HSE06 hybrid DFT run on Pb₂Se₅ [P1, no. 1] finished: calculated direct band gap = 0.96 eV
r2SCAN meta-GGA run on Ti2Ga3Al [I-4m2] finished: ρ = 5.96 g/cc, signed distance to the hull of all other phases (positive above) = 2 meV per atom, crystal binding energy relative to isolated atoms = 4.05 eV atom⁻¹, density of states at the Fermi level = 0.29 per eV per atom
r2SCAN+rVV10 run on zinc-blende InBi finished: enthalpy of formation = -0.04 eV atom⁻¹
r2SCAN meta-GGA run on Zr₅Co₄Ni [C2/m, no. 12] finished: bulk modulus = 132 GPa